| crystal | space group | case | theory | energy of substitution [eV] |
|---|---|---|---|---|
| Al4CuNi | P3m1 | silicon atom occupying an aluminum lattice site (Si_Al) (next to 3 Ni), 1/16 substitution | PBEsol | 0.07 |
| potassium chloride (KCl) | Pm$\bar{3}$m, no. 221 | Rb substituting for K, substituted fraction x = 1/16 | MACE-MPA-0 (machine-learned potential) | 0.03 |
| α-Rh2As | - | phosphorus atom occupying an arsenic lattice site (P_As), 1/8 substitution | r2SCAN | -0.82 |
| NbTa5N3 | Cm | oxygen atom occupying a nitrogen lattice site (O_N) (site 2 of 2), 1/9 substitution | PBE | -0.29 |